DFT results

With r2SCAN, we obtain for C54 Si2Ti (Fddd, #70) a N(E) within ~0.2 eV of EF of 0.339 states/eV per atom.
With r2SCAN, we obtain for LaMg (Pm-3m, #221) (on the lattice of LaZn) a N(E) within ~0.2 eV of EF of 0.830 states/eV per atom and an average vF of 4.722 10⁵ m/s.
Calculations on B2Co2La (I4/mmm, #139) (-0.8% biaxial strain in the (001) plane) with LDA yield a N(E) within ~0.2 eV of EF of 0.453 states/eV per atom, a ΔE vs. the undeformed cell of 1.758 meV atom⁻¹ and a direction-averaged in-plane stress σip (positive for tension) of -2.821 GPa.
With PBEsol, we obtain for Co2Ga2Hf (I4/mmm, #139) (+2% uniaxial strain along [001], other dimensions held) a N(E) within ~0.2 eV of EF of 0.597 states/eV per atom and a uniaxial stress (+ tensile, − compressive) of 4.622 GPa.
Calculations on ordered Mn3Sn0.5Ge0.5 (P4/mmm, #123) (+1.5% uniaxial strain along [100]) with LDA (remark: not the ground state) yield a N(E) within ~0.2 eV of EF of 1.260 states/eV per atom, a spin polarisation in the vicinity of the Fermi level of 23.69 % and a largest local spin magnetic moment μ_spin of 1.966 Bohr magnetons.
Calculations on Al6Cu2Rh (C2/m, #12) (at 15 GPa) with PBEsol (remark: doubtful) yield a N(E) within ~0.2 eV of EF of 0.264 states/eV per atom.
With vdW-DF, we obtain for AuIn4Sb5 (R3m, #160) (on the lattice of In4GaSb5) a N(E) within ~0.2 eV of EF of 0.484 states/eV per atom.
With PBE, we obtain for ordered EuSe0.5Te0.5 (R-3m, #166) (-0.8% biaxial strain in the (0001) plane) (remark: doubtful) a N(E) within ~0.2 eV of EF of 0.642 states/eV per atom and a spin polarisation in the vicinity of the Fermi level of 85.54 %.
With LDA, we obtain for LaBe (Pm-3m) a N(E) within ~0.2 eV of EF of 0.822 states/eV per atom and an average vF of 5.011 10⁵ m/s.
With PBE, we obtain for Se4TaW (P-6m2, #187) (+1% biaxial strain in the (0001) plane) a N(E) within ~0.2 eV of EF of 0.431 states/eV per atom.
With r²SCAN+rVV10, we obtain for IrRu (P-6m2, #187) a N(E) within ~0.2 eV of EF of 0.848 states/eV per atom and an average vF of 5.741 10⁵ m/s.
With r²SCAN+rVV10, we obtain for AlAs2B (P-3m1, #164) a N(E) within ~0.2 eV of EF of 0.288 states/eV per atom.